Within PBEsol on HSE06 geometries, a La–Cu defect pair (La_Al–Cu_i) in corundum (aluminum(III) oxide) (charge 0, spin 1/2, about C1 symmetry, nucleus: Cu with 3 O at 1.95 to 2.00 Å and 1 Al at 2.17 Å, part of the defect and with the most spin) (remark: transition-metal guests' couplings missed their lab check; this charge is never the stable one) is found to have a ⁶³Cu isotropic hyperfine constant of 2862 MHz and an axial hyperfine parameter b of copper-63 (A∥ = a_iso + 2b) of 43.4 MHz.